Q: What does ωB97M-V with measured sublimation enthalpies give for the reaction Co(Me-amd)2(g) + 7/4 BH3(g) → Co(s) + 7/4 BH2N(C(CH3)(NCH3))(CH3)(g) + 1/4 N2(g) + CH4(g) (Me-amd: N,N'-dimethylacetamidinate) (remark: this method missed its lab check)?
A: The enthalpy of reaction at 298 K is -4.50 eV.

Q: What does ωB97M(2) with measured sublimation enthalpies give for the reaction Ru(acac)2(CO)2(g) + 5 O2(g) → Ru(s) + 4 CO2(g) + 8 CO(g) + 7 H2(g) (acac: acetylacetonate) (remark: the same calculation in ωB97M-V missed its lab check)?
A: The enthalpy of reaction at 298 K is -13.30 eV.

Q: What does ωB97M-V with measured sublimation enthalpies and rev-vdW-DF2's formation energy of the solid give for the reaction Ni(iPr-dad)2(g) + SiCl4(g) + 8 H2(g) → NiSi(s) + 4 CH3CHCH2(g) + 2 C2H4(g) + 4 HCl(g) + 4 NH3(g) (iPr-dad: 1,4-diisopropyl-1,4-diazabutadiene) (remark: this method missed its lab check)?
A: The enthalpy of reaction at 298 K is 1.44 eV.

Task: estimate the ωB97M-V with measured sublimation enthalpies and rev-vdW-DF2's formation energy of the solid result for the reaction of gaseous TiCl4 with 6 SiH2I2(g) to give solid TiSi2, 4 SiClI3(g) and 6 H2(g) (remark: this method missed its lab check).
Answer: enthalpy of reaction at 298 K -1.23 eV

Q: What does CCSD(T) with measured sublimation enthalpies give for the reaction 1/3 [CuI]3(g) + SiH(CH3)3(g) → Cu(s) + SiI(CH3)3(g) + 1/2 H2(g)?
A: The enthalpy of reaction at 298 K is -0.41 eV.

Task: estimate the CCSD(T) with measured sublimation enthalpies and rev-vdW-DF2's formation energy of the solid result for the reaction NiCp(NO)(g) + 6 SiH2Cl2(g) → NiSi2(s) + CpH(g) + 4 SiHCl3(g) + 7/2 H2(g) + NO(g).
Answer: enthalpy of reaction at 298 K -0.94 eV

Task: estimate the CCSD(T) with measured sublimation enthalpies and rev-vdW-DF2's formation energy of the solid result for the reaction Sc(Me-amd)Cp2(g) + SiH4(g) → ScSi(s) + 5/2 CpH(g) + 3/2 HCN(g) + 13/4 H2(g) + 1/4 N2(g) (Me-amd: N,N'-dimethylacetamidinate).
Answer: enthalpy of reaction at 298 K 5.15 eV

Task: estimate the ωB97M-V with measured sublimation enthalpies and rev-vdW-DF2's formation energy of the solid result for the deposition of MoSi2(s) from MoCl5(g) and 9/4 Si2H6(g), releasing 5/2 SiCl2(g) and 27/4 H2(g) (remark: this method missed its lab check).
Answer: enthalpy of reaction at 298 K -3.63 eV

Task: estimate the CCSD(T) with measured sublimation enthalpies and rev-vdW-DF2's formation energy of the solid result for the deposition of Ti5Si3(s) from 5 TiI4(g), 23 SiCl4(g) and 16 H2(g) with release of 20 SiCl3I(g) and 32 HCl(g).
Answer: enthalpy of reaction at 298 K 26.31 eV

Q: What does CCSD(T) with measured sublimation enthalpies and rev-vdW-DF2's formation energy of the solid give for the reaction 3 MoF6(g) + 7 SiH3CH3(g) → Mo3Si(s) + 6 SiF3CH3(g) + 21/2 H2(g) + CH3(g)?
A: The enthalpy of reaction at 298 K is -28.61 eV.

Task: estimate the ωB97M(2) with measured sublimation enthalpies result for the reaction Rh(CH2CHCH2)3(g) + 9/4 chd(g) → Rh(s) + 15/4 C6H6(g) + 21/4 H2(g) (chd: 1,3-cyclohexadiene) (remark: the same calculation in ωB97M-V missed its lab check).
Answer: enthalpy of reaction at 298 K -1.56 eV

Task: estimate the ωB97M(2) with measured sublimation enthalpies and rev-vdW-DF2's formation energy of the solid result for the reaction 2 NiCp2(g) + 3 [Al(CH3)2Cl]2(g) + 31/6 H2(g) → Ni2Al3(s) + 3 Al(CH3)Cl2(g) + 4 CpH(g) + 2/3 C2H4(g) + 23/3 CH4(g) (remark: the same calculation in ωB97M-V missed its lab check).
Answer: enthalpy of reaction at 298 K -2.00 eV